formula & symmetry & system & functional & remark & result \\
\hline
diamond cubic Si & - & gallium-sulfur pair (GaSi–SSi), charge 0, spin 1/2, about C3v symmetry, nucleus: Si with 4 Si at 2.35 to 2.37 Å, 3.78 Å from the atom with the most spin, mean of 6 alike & PBEsol on HSE06 geometries & probably depends on the cell's size; the isotropic part lacks core polarization & isotropic ²⁹Si hyperfine coupling a -14.7 MHz; axial ²⁹Si hyperfine coupling b (A∥ = a + 2b) -0.71 MHz \\
O-doped BAs (F-43m, 5.7×10²⁰ cm⁻³, 1.56% of As sites substituted) & - & ordered neutral dopants, lattice constants fixed at pristine r2SCAN values, dopant site symmetry mm2, SOC neglected & LAK on r²SCAN geometries & not checked against measurements; another form is close in energy, and other methods may prefer it & shift on doping of the lowest level into which the valence band edge splits (majority spin) -0.181 eV; spectral weight of the lowest level into which the valence band edge splits (majority spin) 11 %; shift on doping of the second-lowest level into which the valence band edge splits (majority spin) -0.075 eV; spectral weight of the second-lowest level into which the valence band edge splits (majority spin) 58 %; shift on doping of the third-lowest level into which the valence band edge splits (majority spin) 0.138 eV; spectral weight of the third-lowest level into which the valence band edge splits (majority spin) 21 % \\
gas-phase reaction MoClF$_{5}$ + HCl → MoCl$_{2}$F$_{4}$ + HF & - & - & transition-state theory with Eckart tunneling on r²SCAN-D4//ωB97X-D3(BJ) & the same calculation in ωB97M-V missed its lab check on rates & log10 of the rate constant in cm³ molecule⁻¹ s⁻¹ (100 °C, high-pressure limit) -24.8; log10 of the rate constant in cm³ molecule⁻¹ s⁻¹ (200 °C, high-pressure limit) -22.3; log10 of the rate constant in cm³ molecule⁻¹ s⁻¹ (300 °C, high-pressure limit) -20.7; log10 of the rate constant in cm³ molecule⁻¹ s⁻¹ (400 °C, high-pressure limit) -19.6 \\
monoclinic HfO$_{2}$ & - & sulfur-silicon pair (SO–SiHf), lowest formation energy configuration for each q & r2SCAN & not checked against measurements & relaxation volume (charge 0) 9.7 Å³; slope of the formation energy with tensile biaxial strain in the (001) plane (charge 0) 14 meV/%; slope of the formation energy with tensile strain under uniaxial stress along [100] (charge 0) -41 meV/% \\
anatase polymorph of TiO$_{2}$ with substitution of 1 Ti by In and 1 O by F in every 16 formula units & - & minimum-energy arrangement among those tried, cell and ions relaxed to zero stress, Pmm2, a ≤ b along the undistorted anatase axes & PBEsol & not checked against measurements; the cell is polar, so this may be a frozen ferroelectric's response; includes local shifts around the defects & ionic polarization from formal charges 2.0 μC/cm² \\
vapor-phase SiHCl insertion into a bond of SiHCl$_{3}$ producing SiH$_{2}$ClSiCl$_{3}$ & - & - & transition-state theory with Eckart tunneling on PBE0-D3(BJ)//ωB97X-D3(BJ) & the same calculation in ωB97M-V missed its lab check on rates; may be far slower at low pressure & log10 of the rate constant in cm³ molecule⁻¹ s⁻¹ (100 °C, high-pressure limit) -12.7; log10 of the rate constant in cm³ molecule⁻¹ s⁻¹ (200 °C, high-pressure limit) -13.1; log10 of the rate constant in cm³ molecule⁻¹ s⁻¹ (300 °C, high-pressure limit) -13.3; log10 of the rate constant in cm³ molecule⁻¹ s⁻¹ (400 °C, high-pressure limit) -13.4 \\
AlN(10-10), with one F on each top Al and one H on each top N & - & recoil ejection of AlF from the surface, kick along the outward normal to the group AlF as a whole, which has 3 Al-N bonds to the surface and whose Al lies 1.56 Å below the highest atom, 0.93 nm² cell at 0 K & r2SCAN & - & mean length of its Al-N bonds to the surface (before the kick) 1.89 Å; Al-F bond length within the group (before the kick) 1.67 Å; total Bader charge of the group (before the kick) 1.58 e; Bader charge of the kicked Al (before the kick) 2.43 e; mean Bader charge of the N bonded to it (before the kick) -2.28 e \\
α-cristobalite SiO2(101) with 4.9 single silanols per nm² & - & band of the bend of OH bonded to Si (mixed with the rock of CH3 bonded to N; antisymmetric N-C stretch of CH3 bonded to N; the higher in wavenumber of 2 such; one mode per cell) at the reacting site after the step O-SiMe3* + ZrCp(NMe2)3 → O-Zr(C5H5)(NMe2)2* + SiMe3(NMe2) (earlier: SiMe3(NMe2) binds at O-H and loses NMe2 as HNMe2), 1.6 nm² cell & rev-vdW-DF2 & not checked against measurements; the product may have lower forms & infrared intensity (per cell, field normal to the surface) 72 km/mol \\
reaction Al(N(CH3)2)3* → Al(N(CH3)2)2* + N(CH3)2* on Al-terminated D023-ZrAl3(110) & - & - & rev-vdW-DF2 & this method missed its lab check & activation barrier from the adsorbed reactant 0.57 eV; energy of the transition state relative to the gas-phase reactant -2.32 eV \\
HI adsorbed on the Rh(111) surface with 1.9 preadsorbed Cp ligands per nm² & - & lateral cell area: 1.57 nm² & r²SCAN+rVV10//rev-vdW-DF2 & the same calculation in rev-vdW-DF2 missed its lab check on clean surfaces; an adsorbed state may be short-lived; the clean surface was searched harder than the layer; the slab's lower magnetic state isn't used; the clean surface's cell may differ in width & change in adsorption energy from the clean surface (positive if weaker) 0.15 eV \\
C vacancy near the interface of SiO$_{2}$ on the polar faces of 4H-SiC (model 3) & - & 5.8 Å into the 4H-SiC from interface 2, the C face, (000-1), of 4H-SiC against SiO2, at a site bonded to 4 Si, Fermi level at the VBM of 4H-SiC, against graphite & HISS & one site in one model; not checked against measurements & formation energy (charge +2) 1.45 eV; formation energy (charge +1) 3.24 eV; formation energy (charge 0) 5.15 eV; formation energy (charge -1) 8.41 eV; formation energy (charge -2) 11.58 eV \\
Mg/Ta co-substituted Pca2₁ HfO$_{2}$ (Mg on 6.25% of cation sites, Ta on 12.5% of cation sites) & - & zero external stress, one special quasi-random Hf$_{26}$Ta$_{4}$Mg$_{2}$O$_{64}$ cell, domain-wall-free switching with interchange of the spacer and polar layers & HSE06 on r²SCAN+rVV10 geometries & - & computed band gap (at the transition state) 5.52 eV \\
amorphous Cu$_{50}$Zr$_{50}$ with one Cu atom replaced by Sb & - & mean value over the sites sampled & RPBE on r²SCAN geometries & not checked against measurements; a learned potential made the glass & substitution energy (against bulk Sb and bulk Cu) -0.70 eV \\
AlAs (F-43m) with Si on 3.12% of the As sites (6.8×10²⁰ cm⁻³) & - & periodic array of neutral dopants, at the undoped r2SCAN lattice, no spin-orbit coupling & TASK on r²SCAN geometries & the same calculation in HSE06 missed its lab check & optical effective mass (undoped host with as many holes in rigid bands) 0.554 m_e; unscreened plasma energy (undoped host with as many holes in rigid bands) 1.30 eV \\
4H-SiC & P63mc & Mg on Si's site next to interstitial F, in its lowest form at each charge & HSE06 & not checked against measurements & transition level above valence band (0/-1) 1.16 eV; pressure coefficient of the transition level's height above the valence band (0/-1) 4 meV/GPa; pressure coefficient of the transition level's depth below the conduction band (0/-1) -2 meV/GPa \\
the reaction 10 Ti(CH3)Cl3(g) + 2 SiHCl3(g) + 4 H2(g) → TiSi2(s) + 9 TiCl4(g) + 10 CH4(g) & - & - & rev-vdW-DF2 & this method missed its lab check, putting depositions too far uphill & electronic reaction energy -11.13 eV; reaction free energy with each gas at 1 bar (200 °C) -10.72 eV; reaction free energy with each gas at 1 bar (300 °C) -10.82 eV; reaction free energy with each gas at 1 bar (400 °C) -10.88 eV \\
zincblende AsGa & - & arsenic-gallium pair (AsGa–GaAs), charge -1, spin 1/2, about C3v symmetry, nucleus: As with 3 Ga at 2.46 Å and 1 As at 2.52 Å, with the most spin, mean of 3 alike & DD-PBE0 on HSE06 geometries & this charge is never the stable one & quadrupole coupling eQVzz/h of ⁷⁵As 88.3 MHz; net spin on the atom (in its Voronoi cell) 0.133 electrons \\
gaseous SbCl2(OiPr) & - & name: dichloro(isopropoxo)antimony & ωB97X-D3(BJ) & - & zero-point energy 2.760 eV \\
amorphous In-Zn oxide (In:Zn = 5:1) & - & O atom (bonded to 3 In; 3.79 Å from the defect) at an O vacancy holding one H (charge -1; as H on metal; the missing O was bonded to 3 In; nearest metals In at 1.7 Å, In at 1.9 Å, In at 2.3 Å, Zn at 3.0 Å and In at 3.8 Å) & HSE06 on r²SCAN geometries & such values missed their lab check; a learned potential made the glass; it may ionize in a larger cell; metals trap two of the electrons, and in HSE06 such forms are almost never as stable as charge +1 & quadrupole coupling C_Q of ¹⁷O 4.65 MHz \\
trigonal FOY & - & cadmium-on-yttrium substitution (CdY) & r²SCAN with HSE06 band edges & a charge may not be stable; this method missed its lab check on levels & zero phonon line (electron capture at charge 0) 5.40 eV; relaxation energy (electron capture at charge 0) 1.13 eV; mean phonon energy (electron capture at charge 0) 48 meV; lower bound on the Huang Rhys factor (electron capture at charge 0) 23.3; classical barrier to nonradiative capture (electron capture at charge 0) 4.04 eV; emission width at 300 K (electron capture at charge 0) 0.64 eV \\
fluorinated rutile SnO$_{2}$(110) surface with F coverage of 9.3 nm⁻² & - & reaction Sn* + 4 F* + TMEDA(g) → Sn vacancy + SnF4(TMEDA)(g) (TMEDA = tetramethylethylenediamine) at a top Sn atom (originally bonded to 5 O and 1 F), A = 1.29 nm² per surface cell & RPBE//r²SCAN+rVV10 & not checked against measurements; sensitive to the slab's thickness & overall reaction energy per atom removed 1.22 eV \\
C & #227 & chlorine on a lattice site (ClC), total magnetic moment 1 μB for q = +2 and 2 μB for q = +1 & DD-r²SCAN & the spin is unsure; such values missed their lab check & vertical emission energy if radiative (electron capture at charge +2) 3.61 eV; vertical photoionization energy (electron release from charge +1) 4.93 eV; vertical emission energy if radiative (hole capture at charge +1) 0.66 eV; vertical photoionization energy (hole release from charge +2) 1.98 eV \\
TaN & P-62m & interstitial Ar, most stable site, Ar next to 4 Ta and 6 N, Ar taken from Ar gas & r²SCAN+rVV10 on rescaled r²SCAN geometries & not checked against measurements; the small cell strains the interstitial, raising its energy & solution energy (without zero-point energy) 13.13 eV; solution energy (with zero-point energy from r2SCAN) 13.21 eV \\
Hf(CH3O)(MeCp) adsorbed on Hf/N-terminated HfN(100) & - & - & r²SCAN+rVV10//rev-vdW-DF2 & the same calculation in rev-vdW-DF2 missed its lab check & formation energy (against Hf(s), CH4(g), H2O(g) and H2(g)) 4.29 eV \\
amorphous In-Zn oxide (In:Zn = 1:3) & - & O atom (bonded to 3 In; 3.42 Å from the defect) at an O vacancy holding one H (charge +1; as H on metal; the missing O was bonded to 3 In and 1 Zn; nearest metals In at 2.0 Å, In at 2.3 Å, Zn at 2.6 Å, In at 2.7 Å and In at 3.6 Å) & HSE06 on r²SCAN geometries & such values missed their lab check; a learned potential made the glass & quadrupole coupling C_Q of ¹⁷O 4.95 MHz \\
*CoH(PF$_{3}$)$_{3}$ → *Co(PF$_{3}$)$_{3}$ + *H on the Co/Si-terminated CoSi$_{2}$(110) facet & - & - & r²SCAN+rVV10//rev-vdW-DF2 & the same calculation in rev-vdW-DF2 missed its lab check & activation barrier from the adsorbed reactant 0.29 eV \\
Si(CH$_{3}$)(OH)$_{2}$–CH$_{3}$ + HF (aqueous Si–C cleavage, low-k organosilicate cluster model) & - & 3 further explicit waters, etchant at 1 mol/L, a second alternative to the lowest path found, direct path with no adduct & ωB97M-V/C-PCM//B3LYP-D4 & this method missed its lab check & Gibbs energy barrier at 25 °C (largest rise from the reactants or any minimum reached first) 179.6 kJ/mol \\
β-Ga$_{2}$O$_{3}$ & #12 & chromium-on-gallium substitution (CrGa), octahedral Ga site, neutral charge state with 3 unpaired electrons & PBEsol (partly with r²SCAN force constants) + T-matrix & not checked against measurements; leaves out scattering by the defect's spin or reorientation & lowest resonant phonon-scattering frequency (sharp or broad, from the scattering phase shifts) 5.0 THz \\
outward diffusion of N at the Ir(100) surface & - & 1.7 N atoms/nm², from its most stable site 2.15 to 4.3 Å deep to that up to 2.15 Å deep & RPBE on rescaled rev-vdW-DF2 geometries & not checked against measurements; the real surface reconstructs, unlike this one; the saddle leads to a state with a displaced host atom; not the effective barrier, as the route passes a lower minimum that would trap the atom & energy of the saddle point relative to the starting site (without zero-point energy) 1.48 eV \\
In$_{2}$O$_{3}$ in the amorphous phase & - & O atom (bonded to 4 In; to 3 In without the defect; 2.90 Å from the defect) at interstitial H (charge -1; as a hydroxyl; nearest metals In at 2.6 Å, In at 2.7 Å, In at 2.7 Å, In at 2.7 Å and In at 2.9 Å) & r2SCAN & such values missed their lab check; a learned potential made the glass; it may ionize in a larger cell; metals trap two of the electrons, and in HSE06 such forms are almost never as stable as charge +1 & quadrupole coupling C_Q of ¹⁷O 2.78 MHz; field-gradient asymmetry η 0.36 \\
freestanding (111)-oriented nonpolar Pbcn ZrO$_{2}$ thin film with a thickness of 5 cation layers & - & Miller indices referred to a 5.0 × 5.6 × 5.2 Å cell, 1 HF adsorbed per 48 Å² surface cell on each side & one-shot HSE06 on r²SCAN+rVV10 orbitals and geometries & not checked against measurements; the Pbcn crystal isn't quite a minimum; it may have no barrier to the lower form; sensitive to the arrangement of H; only metastable; the k-mesh can miss a band edge & ionisation energy (face with the higher vacuum level) 8.13 eV; ionisation energy (face with the lower vacuum level) 7.58 eV; electron affinity (face with the higher vacuum level) 2.60 eV; electron affinity (face with the lower vacuum level) 2.04 eV \\
a-In-Ga-O (cation ratio In:Ga = 1:2) & - & O atom (bonded to 1 In and 2 Ga at 1.89 to 2.11 Å) (the lower in coupling of 2 such), pristine, quenched model 5 & LAK on r²SCAN geometries & such values missed their lab check; a learned potential made the glass & quadrupole coupling C_Q of ¹⁷O 3.34 MHz \\